Relaxed structures from a DFT study of these cases:
- an O vacancy with added 2 H near the interface of amorphous Al2O3 on monolayer MoS2
- an O vacancy near the interface of amorphous Al2O3 on monolayer MoS2

They can include metastable forms and reference structures, such as a clean host or a free molecule. Learned potentials proposed many of the starting structures, and made any amorphous part.

A periodic cell (Al60H10Mo16O93S32, charge +4), relaxed in r2SCAN+rVV10:
211
Lattice="12.6898 0 0 0 10.9897 0 0 0 19.6064" pbc="T T T"
S 1.435 1.013 1.549
S 4.592 1.016 1.508
S 7.763 1.019 1.506
S 10.932 1.033 1.52
S 3.017 3.79 1.508
S 6.181 3.778 1.498
S 9.352 3.777 1.506
S 12.518 3.79 1.529
S 1.426 6.539 1.527
S 4.595 6.525 1.516
S 7.767 6.515 1.513
S 10.935 6.526 1.518
S 3.011 9.266 1.531
S 6.174 9.255 1.518
S 9.349 9.267 1.506
S 12.523 9.258 1.547
Mo 3.021 0.105 3.086
Mo 6.177 0.102 3.067
Mo 9.348 0.106 3.069
Mo 12.513 0.116 3.081
Mo 1.436 2.872 3.067
Mo 4.602 2.858 3.059
Mo 7.763 2.861 3.058
Mo 10.931 2.865 3.076
Mo 3.015 5.616 3.078
Mo 6.177 5.6 3.071
Mo 9.356 5.601 3.073
Mo 12.527 5.623 3.079
Mo 4.598 8.346 3.087
Mo 1.424 8.36 3.094
Mo 7.768 8.352 3.066
Mo 10.924 8.352 3.078
S 1.414 1.039 4.619
S 4.605 1.029 4.626
S 7.758 1.027 4.614
S 10.922 1.039 4.634
S 3.024 3.781 4.616
S 6.18 3.766 4.622
S 9.339 3.771 4.624
S 12.543 3.782 4.609
S 1.423 6.53 4.648
S 4.602 6.515 4.641
S 7.769 6.52 4.622
S 10.935 6.522 4.642
S 6.188 9.266 4.635
S 9.34 9.268 4.629
S 12.505 9.28 4.627
S 3.014 9.268 4.653
H 2.01 10.865 6.574
H 8.567 1.18 6.865
H 8.315 7.08 6.87
O 11.185 3.661 7.185
H 2.956 2.479 7.36
O 1.968 2.797 7.435
O 2.06 10.988 7.539
O 9.047 1.548 7.618
O 4.479 2.303 7.744
O 0.193 8.829 7.669
O 12.035 0.823 7.85
Al 10.722 2.128 7.822
O 8.25 7.169 7.838
O 10.068 9.568 7.932
O 6.536 4.714 8.017
O 3.765 5.104 7.977
O 0.832 5.57 7.979
Al 0.924 7.382 8.134
Al 1.011 1.427 8.182
Al 2.184 4.376 8.25
O 2.676 7.873 8.194
Al 11.703 9.998 8.188
Al 12.064 4.532 8.335
Al 5.115 3.829 8.369
O 4.6 10.086 8.429
Al 2.812 9.661 8.491
Al 5.05 0.888 8.605
O 5.534 7.356 8.599
Al 6.964 6.21 8.659
Al 3.914 6.694 8.713
Al 9.053 8.512 8.769
O 6.695 1.168 9.074
O 0.055 3.186 9.306
Al 5.724 8.961 9.33
Al 8.437 1.658 9.363
H 10.216 5.432 9.431
O 10.187 2.47 9.514
O 7.483 9.171 9.61
O 11.154 5.368 9.671
O 1.75 1.34 9.758
O 0.347 7.437 9.916
O 2.425 4.126 9.975
O 11.979 10.037 10.018
O 9.843 7.593 10.059
O 5.052 3.695 10.185
O 2.176 9.845 10.157
O 9.219 0.243 10.277
O 4.47 1.02 10.312
O 7.415 6.301 10.389
O 3.532 6.489 10.46
H 0.785 6.748 10.471
O 7.681 2.689 10.642
Al 1.395 2.872 10.59
Al 11.371 3.005 10.734
Al 5.92 2.105 10.849
Al 2.879 0.538 10.915
O 4.838 8.83 10.89
Al 0.571 9.085 10.863
Al 10.869 0.084 10.951
Al 11.279 6.876 10.98
Al 8.046 10.188 11.049
Al 3.771 4.717 11.079
O 11.962 1.389 11.348
Al 8.652 7.294 11.497
Al 3.381 7.898 11.594
O 6.679 0.089 11.697
O 0.175 3.47 11.791
Al 6.575 5.707 11.828
O 10.174 3.657 11.973
O 12.603 6.02 11.98
O 8.878 8.983 12.017
O 2.246 1.931 12.058
Al 8.456 3.203 12.084
O 1.65 8.255 12.089
O 11.807 8.457 12.123
Al 5.308 10.087 12.104
O 10.033 6.378 12.213
O 5.006 5.167 12.349
O 3.611 10.603 12.358
O 2.6 4.533 12.522
O 10.402 10.818 12.64
O 5.648 2.345 12.658
O 7.362 4.403 12.722
Al 0.345 1.822 12.829
O 7.456 6.9 12.817
Al 0.724 4.683 13.016
Al 0.384 7.359 13.107
O 8.485 1.828 13.169
Al 10.459 4.966 13.162
O 3.812 7.346 13.235
Al 10.371 9.156 13.276
O 5.9 9.13 13.421
O 1.024 0.228 13.59
Al 2.848 2.899 13.638
Al 10 1.128 13.741
Al 6.802 1.492 13.816
Al 5.734 3.995 13.786
Al 2.775 10.949 13.845
Al 3.22 5.757 13.917
O 11.634 1.786 14.04
O 1.113 3.074 14.079
O 1.385 6.065 14.054
O 11.87 4.637 14.18
Al 7.745 5.897 14.245
O 9.206 4.862 14.379
Al 4.604 8.419 14.399
O 3.963 4.072 14.511
O 3.372 1.43 14.605
O 11.985 7.422 14.558
O 9.158 8.711 14.624
O 11.387 9.912 14.84
O 6.665 0.093 14.868
O 6.576 2.848 14.913
O 6.183 5.446 14.859
Al 7.169 9.309 14.915
O 3.33 9.636 14.909
Al 12.657 0.124 15.026
O 9.465 0.62 15.282
Al 12.239 3.022 15.355
Al 12.398 5.881 15.612
O 3.497 6.259 15.656
O 5.735 8.444 15.712
O 8.066 6.71 15.862
Al 9.653 7.398 15.977
Al 12.269 8.555 15.973
O 0.874 9.8 16.023
Al 9.525 4.557 16.132
O 0.196 1.467 16.186
O 10.472 3.047 16.243
Al 9.736 10.034 16.164
O 10.652 5.934 16.3
Al 3.749 1.603 16.372
O 0.297 4.339 16.408
Al 3.923 4.637 16.451
Al 2.566 9.739 16.523
O 7.955 9.815 16.533
O 0.673 7.16 16.618
Al 9.529 1.621 16.746
Al 6.647 2.952 16.701
O 2.941 3.117 16.72
Al 6.673 5.679 16.72
Al 6.748 0.215 16.762
O 10.652 8.574 16.813
O 5.397 1.497 16.887
O 7.959 4.325 16.899
Al 2.391 6.86 16.957
O 5.486 4.274 17.083
O 2.665 0.398 17.191
O 7.83 1.641 17.197
Al 5.252 8.291 17.397
O 3.316 8.368 17.359
O 10.267 0.223 17.539
Al 1.597 3.955 17.506
Al 1.014 1 17.679
O 2.613 5.339 17.792
O 5.941 6.815 17.83
O 5.645 10.017 17.831
H 11.083 0.073 18.076
O 1.082 2.597 18.53
H 5.167 10.482 18.529
O 12.683 10.881 18.484
H 0.551 2.737 19.335
H 0.136 10.37 19.287

A periodic cell (Al60H10Mo16O93S32, charge +4), relaxed in r2SCAN+rVV10:
211
Lattice="12.6898 0 0 0 10.9897 0 0 0 19.6064" pbc="T T T"
S 1.554 1.045 1.528
S 4.709 1.051 1.485
S 7.879 1.061 1.485
S 11.051 1.073 1.499
S 3.129 3.819 1.48
S 6.296 3.813 1.469
S 9.469 3.818 1.486
S 12.637 3.831 1.514
S 1.543 6.576 1.498
S 4.71 6.562 1.483
S 7.882 6.562 1.481
S 11.058 6.575 1.492
S 3.129 9.303 1.506
S 6.293 9.298 1.493
S 9.471 9.312 1.488
S 12.644 9.294 1.532
Mo 6.294 0.142 3.047
Mo 9.466 0.153 3.048
Mo 1.556 2.903 3.049
Mo 4.716 2.894 3.033
Mo 7.873 2.9 3.037
Mo 3.131 5.649 3.046
Mo 6.292 5.639 3.038
Mo 9.475 5.655 3.041
Mo 7.882 8.396 3.041
Mo 3.138 0.141 3.066
Mo 12.634 0.154 3.06
Mo 11.053 2.903 3.052
Mo 12.646 5.667 3.056
Mo 1.547 8.393 3.071
Mo 4.717 8.382 3.06
Mo 11.046 8.394 3.062
S 1.537 1.071 4.601
S 4.72 1.068 4.605
S 7.873 1.071 4.595
S 11.044 1.078 4.612
S 3.143 3.818 4.592
S 6.288 3.809 4.594
S 9.456 3.826 4.586
S 12.665 3.823 4.589
S 4.717 6.549 4.61
S 1.548 6.561 4.62
S 7.88 6.562 4.587
S 11.053 6.564 4.62
S 3.135 9.301 4.63
S 6.302 9.304 4.611
S 9.456 9.313 4.606
S 12.635 9.319 4.608
H 10.558 3.952 6.486
H 1.879 10.68 6.621
H 8.619 1.387 6.831
H 8.152 7.083 6.787
O 11.093 3.641 7.241
H 3.018 2.436 7.315
O 2.023 2.74 7.367
O 9.15 1.351 7.644
O 0.013 8.686 7.616
O 1.963 10.879 7.568
O 4.488 2.264 7.735
H 9.504 10.447 7.681
O 12.028 0.727 7.843
O 8.118 7.183 7.758
Al 10.793 2.021 7.997
O 6.496 4.678 7.99
O 3.714 5.072 7.975
O 0.778 5.531 7.988
O 9.969 9.627 7.95
Al 1.022 1.431 8.18
Al 2.138 4.314 8.235
O 2.554 7.849 8.274
Al 11.763 9.945 8.278
Al 5.071 3.805 8.375
Al 0.773 7.343 8.368
Al 12.074 4.522 8.464
O 4.565 10.069 8.455
Al 5.05 0.869 8.634
Al 6.879 6.181 8.645
O 5.447 7.329 8.576
Al 2.777 9.623 8.577
Al 3.818 6.667 8.724
Al 8.934 8.409 8.779
O 6.71 1.192 9.036
O 0.098 2.988 9.034
Al 5.664 8.913 9.347
Al 8.406 1.676 9.429
O 10.153 2.462 9.567
O 7.443 9.162 9.569
O 1.769 1.271 9.743
O 11.265 4.952 9.911
O 9.83 7.504 9.93
O 2.374 4.058 9.961
O 0.026 7.414 9.973
O 11.903 10.043 10.06
O 9.201 0.226 10.237
O 5.009 3.677 10.185
O 2.147 9.774 10.234
O 4.465 1.003 10.332
O 7.33 6.327 10.36
O 3.499 6.453 10.466
Al 1.355 2.788 10.573
O 7.657 2.689 10.711
Al 11.271 3.221 10.792
Al 11.259 6.553 10.772
Al 2.861 0.482 10.937
Al 5.876 2.126 10.897
O 4.801 8.794 10.905
Al 10.842 0.147 10.994
Al 0.383 8.913 10.953
Al 8.029 10.18 11.035
Al 3.712 4.705 11.081
O 11.922 1.474 11.33
Al 8.641 7.285 11.44
Al 3.276 7.875 11.587
O 6.651 0.061 11.66
O 0.186 3.506 11.737
Al 6.527 5.753 11.835
O 8.906 8.975 11.935
O 2.216 1.906 12.051
O 10.149 3.654 12.124
O 9.954 6.35 12.083
O 1.563 8.128 12.109
Al 5.29 10.058 12.106
Al 8.428 3.259 12.161
O 12.295 5.925 12.241
O 4.974 5.157 12.336
O 11.817 8.594 12.329
O 3.602 10.589 12.382
O 2.565 4.537 12.533
O 5.604 2.355 12.686
O 10.305 10.887 12.655
Al 0.308 1.826 12.83
O 7.323 4.457 12.762
O 7.428 6.951 12.784
Al 0.688 4.662 13.068
O 8.417 1.871 13.229
Al 10.573 5.103 13.154
Al 0.256 7.339 13.167
O 3.783 7.351 13.232
Al 10.343 9.212 13.281
O 5.888 9.138 13.441
O 0.997 0.239 13.608
Al 2.829 2.908 13.63
Al 9.95 1.19 13.775
Al 5.698 4.049 13.8
Al 6.747 1.528 13.867
Al 3.158 5.785 13.929
Al 2.746 10.956 13.852
O 11.615 1.772 14.066
O 1.091 3.066 14.07
O 1.339 6.063 14.081
Al 7.733 5.958 14.223
O 11.842 4.579 14.315
O 9.255 5.021 14.369
Al 4.576 8.422 14.397
O 3.928 4.101 14.521
O 3.354 1.442 14.604
O 9.113 8.764 14.616
O 11.882 7.369 14.662
O 6.614 0.117 14.895
O 6.514 2.892 14.939
O 6.163 5.504 14.855
Al 7.14 9.325 14.94
O 3.295 9.637 14.913
O 11.341 9.93 14.88
Al 12.612 0.142 15.029
O 9.424 0.642 15.308
Al 12.195 3.031 15.39
Al 12.34 5.858 15.717
O 3.46 6.281 15.67
O 5.692 8.464 15.725
O 8.03 6.779 15.856
Al 9.652 7.393 15.969
Al 12.222 8.562 16.009
O 0.833 9.807 16.049
Al 9.503 4.576 16.112
O 0.164 1.476 16.203
Al 9.697 10.046 16.169
O 10.424 3.052 16.254
Al 3.729 1.614 16.368
Al 3.902 4.656 16.445
O 10.611 5.929 16.423
O 0.272 4.322 16.491
Al 2.534 9.736 16.519
O 7.913 9.845 16.558
Al 6.615 2.994 16.721
O 2.933 3.128 16.729
Al 6.655 5.731 16.706
O 0.64 7.167 16.672
Al 6.713 0.242 16.782
Al 9.487 1.634 16.772
O 10.6 8.589 16.84
O 5.366 1.527 16.915
O 7.931 4.363 16.872
Al 2.362 6.868 16.981
O 5.464 4.324 17.095
O 2.65 0.398 17.187
O 7.79 1.676 17.226
Al 5.22 8.315 17.407
O 3.284 8.382 17.383
Al 1.602 3.951 17.54
O 10.219 0.237 17.572
Al 1.002 0.993 17.668
O 2.603 5.348 17.819
O 5.934 6.853 17.851
O 5.605 10.045 17.852
H 11.042 0.091 18.092
H 5.062 10.531 18.484
O 12.657 10.922 18.519
O 1.114 2.571 18.553
H 0.152 10.311 19.238
H 0.523 2.703 19.312

A periodic cell (Al60H10Mo16O93S32, charge +2), relaxed in r2SCAN+rVV10:
211
Lattice="12.6898 0 0 0 10.9897 0 0 0 19.6064" pbc="T T T"
S 3.316 1.638 1.449
S 6.471 1.64 1.429
S 9.644 1.639 1.431
S 4.881 4.39 1.434
S 8.046 4.393 1.416
S 11.24 4.396 1.43
S 0.14 7.145 1.427
S 3.31 7.135 1.448
S 6.464 7.137 1.44
S 9.637 7.148 1.422
S 8.051 9.883 1.431
S 11.224 9.89 1.449
S 0.117 1.657 1.5
S 1.711 4.395 1.466
S 1.751 9.87 1.478
S 4.89 9.873 1.451
Mo 1.728 0.732 3.009
Mo 4.898 0.722 3.001
Mo 8.054 0.727 2.99
Mo 11.223 0.733 3.01
Mo 0.13 3.491 3.026
Mo 3.307 3.474 3.006
Mo 6.47 3.473 2.99
Mo 9.633 3.483 2.973
Mo 1.718 6.228 3.003
Mo 4.89 6.212 3.006
Mo 8.055 6.22 2.983
Mo 11.232 6.24 2.977
Mo 0.126 8.965 2.997
Mo 3.322 8.953 3.023
Mo 6.479 8.964 3.005
Mo 9.636 8.974 2.99
S 9.631 1.659 4.545
S 8.055 4.39 4.542
S 11.204 4.421 4.515
S 9.642 7.141 4.536
S 1.714 9.874 4.538
S 11.226 9.886 4.547
S 3.322 1.637 4.55
S 6.478 1.645 4.553
S 0.131 1.651 4.572
S 1.724 4.404 4.57
S 4.894 4.379 4.564
S 0.124 7.138 4.553
S 3.308 7.121 4.575
S 6.48 7.129 4.56
S 4.904 9.885 4.572
S 8.058 9.89 4.556
H 2.132 10.561 6.524
H 10.923 3.7 6.653
H 10.627 9.15 6.702
H 8.421 6.846 6.79
H 9.395 1.676 7.065
H 3.364 2.41 7.232
O 2.381 2.686 7.28
O 11.531 3.609 7.402
O 2.47 10.883 7.378
O 10.786 8.972 7.644
O 4.83 2.049 7.749
O 8.562 6.901 7.748
O 12.524 0.593 7.829
O 0.954 8.86 7.851
O 9.758 1.695 7.96
O 1.078 5.475 8.036
Al 1.563 1.304 8.124
O 6.705 4.578 8.069
O 3.909 4.813 8.11
Al 11.961 5.204 8.171
Al 10.325 7.256 8.226
Al 12.266 9.854 8.283
Al 11.594 2.057 8.36
Al 5.311 3.611 8.411
Al 2.222 4.093 8.428
O 2.996 7.631 8.388
Al 1.24 7.219 8.469
Al 2.818 9.463 8.498
O 4.702 9.908 8.464
O 5.769 7.159 8.642
Al 5.319 0.647 8.679
Al 7.222 6.069 8.689
Al 4.163 6.397 8.819
O 0.58 2.729 9.015
O 6.992 1.077 9.071
Al 8.679 1.439 9.416
Al 5.689 8.749 9.43
O 2.485 1.136 9.615
O 11.662 4.925 9.903
O 10.217 7.323 9.953
O 0.378 7.355 9.997
O 12.113 9.889 10.016
O 11.041 2.006 10.062
O 2.605 3.795 10.127
O 9.503 0.079 10.198
O 5.285 3.377 10.202
O 2.3 9.699 10.227
O 7.05 9.355 10.301
O 7.723 6.202 10.38
O 4.989 0.595 10.481
O 3.793 6.159 10.545
Al 1.617 2.362 10.596
O 8.106 2.592 10.664
Al 11.73 3.443 10.843
Al 11.342 0.294 10.865
Al 6.281 1.95 10.898
Al 11.645 6.542 10.871
O 4.787 8.572 10.931
Al 3.259 0.229 10.965
Al 0.733 8.903 10.956
Al 4.027 4.43 11.117
Al 8.374 10.147 11.157
O 0.338 0.872 11.356
Al 9.009 7.214 11.405
Al 3.562 7.553 11.678
O 0.521 3.242 11.812
Al 6.906 5.642 11.844
Al 5.753 9.948 11.82
O 9.29 8.886 11.947
O 7.155 0.193 12.04
O 2.695 1.704 12.111
Al 8.862 3.154 12.133
O 10.55 3.652 12.126
O 1.893 7.965 12.145
O 10.334 6.322 12.17
O 5.379 4.967 12.294
O 12.667 5.726 12.258
O 12.161 8.392 12.286
O 4.034 10.409 12.426
O 10.769 10.854 12.529
O 2.942 4.373 12.634
O 5.954 2.298 12.656
O 7.757 4.349 12.751
O 7.803 6.835 12.801
Al 0.853 1.537 12.908
Al 1.077 4.435 13.099
O 8.896 1.817 13.242
Al 10.991 5.045 13.194
Al 0.609 7.17 13.162
Al 10.715 9.139 13.151
O 6.291 9.027 13.26
O 4.119 7.125 13.35
Al 3.284 2.714 13.623
Al 10.396 1.066 13.738
Al 7.152 1.261 13.676
Al 6.146 3.838 13.735
O 1.507 0.037 13.784
Al 3.248 10.822 13.889
Al 3.481 5.587 14.04
O 12.079 1.577 14.057
O 1.543 2.866 14.119
O 1.665 5.883 14.132
Al 8.139 5.789 14.194
Al 4.999 8.378 14.236
O 12.25 4.38 14.324
O 9.684 4.898 14.389
O 4.391 3.898 14.512
O 9.539 8.635 14.555
O 3.814 1.304 14.672
O 12.217 7.152 14.656
Al 7.559 9.153 14.825
O 11.796 9.727 14.814
O 6.941 2.639 14.864
O 6.588 5.281 14.862
O 3.722 9.483 14.947
O 7.026 10.918 14.856
Al 0.331 10.943 15.078
O 9.87 0.432 15.243
Al 12.649 2.843 15.386
O 6.102 8.255 15.576
Al 0.113 5.658 15.704
O 3.714 5.885 15.841
O 8.47 6.612 15.825
Al 10.125 7.172 15.864
Al 12.618 8.368 15.978
Al 9.963 4.381 16.097
Al 10.081 9.824 16.092
O 0.55 1.291 16.236
O 10.858 2.845 16.226
O 1.195 9.642 16.204
Al 4.469 4.343 16.299
Al 4.143 1.442 16.433
O 11.064 5.722 16.44
O 0.732 4.122 16.489
Al 2.936 9.529 16.527
O 8.313 9.641 16.497
Al 7.082 2.769 16.634
O 1.038 7.009 16.643
Al 7.126 0.037 16.705
Al 9.915 1.422 16.706
Al 7.126 5.525 16.673
O 3.402 3.01 16.84
O 8.391 4.155 16.837
O 10.999 8.395 16.791
O 5.795 1.33 16.921
O 5.957 4.095 17.1
Al 2.712 6.622 17.144
O 3.058 0.204 17.211
O 8.229 1.457 17.173
Al 5.626 8.096 17.264
O 3.693 8.158 17.36
O 10.636 0.025 17.513
Al 2.018 3.819 17.638
Al 1.397 0.777 17.669
O 6.347 6.655 17.762
O 6.008 9.81 17.753
H 11.425 10.898 18.081
O 2.697 5.278 18.222
H 5.467 10.262 18.41
O 1.527 2.352 18.555
O 0.367 10.824 18.688
H 0.5 9.888 18.843
H 0.921 2.377 19.317

A periodic cell (Al60H10Mo16O93S32, charge +2), relaxed in r2SCAN+rVV10:
211
Lattice="12.6898 0 0 0 10.9897 0 0 0 19.6064" pbc="T T T"
S 6.496 1.708 1.444
S 9.664 1.703 1.448
S 8.069 4.458 1.434
S 11.26 4.462 1.449
S 0.157 7.213 1.444
S 9.661 7.216 1.441
S 0.136 1.723 1.515
S 3.34 1.712 1.464
S 1.731 4.459 1.489
S 4.902 4.456 1.454
S 3.332 7.201 1.462
S 6.487 7.203 1.457
S 1.77 9.94 1.49
S 4.915 9.941 1.462
S 8.077 9.948 1.45
S 11.241 9.953 1.46
Mo 1.751 0.801 3.021
Mo 4.922 0.789 3.013
Mo 8.076 0.791 3.006
Mo 11.245 0.789 3.022
Mo 3.331 3.541 3.031
Mo 6.494 3.539 3.007
Mo 9.654 3.546 2.991
Mo 0.145 3.556 3.044
Mo 1.738 6.3 3.017
Mo 4.912 6.279 3.023
Mo 8.08 6.286 2.999
Mo 11.25 6.306 2.997
Mo 0.14 9.037 3.011
Mo 3.344 9.022 3.033
Mo 6.503 9.031 3.02
Mo 9.664 9.042 3.014
S 11.222 4.486 4.533
S 1.732 9.942 4.545
S 0.149 1.71 4.586
S 3.348 1.698 4.561
S 6.5 1.71 4.569
S 9.655 1.718 4.561
S 4.921 4.448 4.583
S 1.737 4.478 4.592
S 8.078 4.457 4.559
S 0.142 7.211 4.57
S 3.329 7.193 4.588
S 6.505 7.197 4.575
S 9.662 7.21 4.558
S 4.926 9.953 4.584
S 8.082 9.955 4.575
S 11.249 9.954 4.574
H 2.168 10.542 6.507
H 10.946 3.629 6.603
H 8.293 7.12 6.835
H 1.208 5.397 6.871
H 9.43 1.571 7.069
H 3.391 2.348 7.214
O 2.402 2.622 7.257
O 11.493 3.612 7.404
O 2.519 10.865 7.357
O 10.794 8.985 7.61
O 12.542 0.595 7.824
O 4.83 2.024 7.752
O 1.073 5.452 7.846
O 8.487 7.003 7.777
O 0.97 8.907 7.845
O 9.772 1.681 7.966
Al 1.57 1.241 8.107
O 6.679 4.576 8.06
O 3.856 4.761 8.129
Al 11.652 5.26 8.152
Al 10.239 7.489 8.221
Al 12.166 9.822 8.212
Al 11.612 2.044 8.347
Al 5.307 3.586 8.413
Al 1.196 7.285 8.436
O 2.96 7.583 8.361
Al 2.224 3.929 8.485
Al 2.814 9.443 8.482
O 4.702 9.872 8.465
O 5.727 7.127 8.644
Al 5.323 0.611 8.671
Al 7.203 6.067 8.679
Al 4.129 6.357 8.824
O 0.638 2.751 8.984
O 6.995 1.038 9.055
Al 8.675 1.409 9.399
Al 5.685 8.716 9.433
O 2.482 1.103 9.612
O 11.673 4.924 9.881
O 0.386 7.303 9.968
O 10.194 7.292 9.959
O 12.152 9.888 9.993
O 11.096 1.999 10.053
O 9.514 0.079 10.213
O 5.283 3.358 10.204
O 2.603 3.752 10.175
O 2.326 9.66 10.222
O 7.049 9.327 10.3
O 7.703 6.18 10.374
O 4.989 0.575 10.471
Al 1.604 2.301 10.62
O 8.102 2.566 10.648
O 3.768 6.132 10.551
Al 11.367 0.271 10.847
Al 11.734 3.449 10.841
Al 6.277 1.923 10.897
Al 11.627 6.558 10.883
O 4.793 8.537 10.939
Al 0.732 8.887 10.921
Al 3.269 0.195 10.961
Al 4.03 4.407 11.135
Al 8.378 10.13 11.147
O 0.367 0.858 11.353
Al 8.994 7.191 11.403
Al 3.551 7.535 11.678
O 0.517 3.222 11.812
Al 6.9 5.615 11.84
Al 5.762 9.911 11.823
O 9.279 8.867 11.946
O 7.152 0.167 12.035
O 2.702 1.672 12.119
Al 8.857 3.126 12.12
O 10.54 3.642 12.108
O 1.877 7.949 12.133
O 12.657 5.696 12.246
O 10.319 6.303 12.178
O 12.137 8.332 12.235
O 5.374 4.946 12.3
O 4.044 10.382 12.425
O 10.799 10.823 12.516
O 2.941 4.348 12.646
O 5.955 2.273 12.654
O 7.752 4.32 12.742
O 7.794 6.807 12.798
Al 0.856 1.509 12.922
Al 1.073 4.409 13.098
Al 0.602 7.141 13.147
Al 10.714 9.107 13.134
O 8.902 1.784 13.225
Al 10.982 5.022 13.191
O 6.294 8.996 13.264
O 4.106 7.105 13.351
Al 3.284 2.689 13.629
Al 10.401 1.031 13.723
Al 7.155 1.235 13.672
Al 6.147 3.811 13.737
O 1.51 0.01 13.787
Al 3.252 10.801 13.886
Al 3.477 5.564 14.041
O 12.077 1.553 14.053
O 1.541 2.84 14.12
O 1.658 5.862 14.124
Al 8.137 5.763 14.19
Al 4.995 8.353 14.239
O 12.246 4.354 14.316
O 9.676 4.863 14.385
O 4.395 3.871 14.514
O 9.54 8.609 14.547
O 12.213 7.128 14.641
O 3.815 1.28 14.675
Al 7.555 9.125 14.821
O 11.806 9.694 14.792
O 6.951 2.612 14.859
O 6.588 5.254 14.86
O 3.721 9.463 14.947
O 7.024 10.893 14.851
Al 0.334 10.912 15.082
O 9.872 0.402 15.23
Al 12.644 2.818 15.385
O 6.097 8.23 15.577
Al 0.111 5.634 15.694
O 3.71 5.86 15.838
O 8.469 6.588 15.818
Al 10.124 7.149 15.854
Al 12.617 8.342 15.967
Al 9.961 4.355 16.094
Al 10.076 9.796 16.084
O 0.547 1.266 16.235
O 10.857 2.819 16.222
O 1.192 9.616 16.204
Al 4.468 4.32 16.3
Al 4.141 1.419 16.437
O 11.062 5.698 16.428
O 0.73 4.1 16.482
Al 2.934 9.509 16.527
O 8.311 9.614 16.49
Al 7.084 2.743 16.631
O 1.035 6.983 16.631
Al 7.124 0.011 16.701
Al 9.916 1.393 16.694
Al 7.126 5.5 16.672
O 3.4 2.988 16.839
O 8.391 4.131 16.837
O 10.999 8.371 16.78
O 5.795 1.306 16.918
O 5.958 4.068 17.097
Al 2.706 6.601 17.141
O 3.053 0.183 17.213
O 8.23 1.429 17.164
Al 5.623 8.071 17.265
O 3.689 8.135 17.357
O 10.637 10.986 17.499
Al 2.014 3.799 17.634
Al 1.394 0.762 17.673
O 6.344 6.628 17.759
O 6.008 9.784 17.752
H 11.423 10.87 18.072
O 2.691 5.258 18.219
H 5.483 10.231 18.426
O 1.525 2.337 18.554
O 0.354 10.815 18.685
H 0.499 9.889 18.886
H 0.93 2.359 19.326
